InGaAl2NP3 in Cm; DFT (PBEsol); volume 19.1 Å^3/atom
orthorhombic CaCs₂ClI₃ in No. 71, (0 1 0) surface plane, thickness t = 15.1 Å; DFT (PBEsol); E_vac − E_CBM 1.71 eV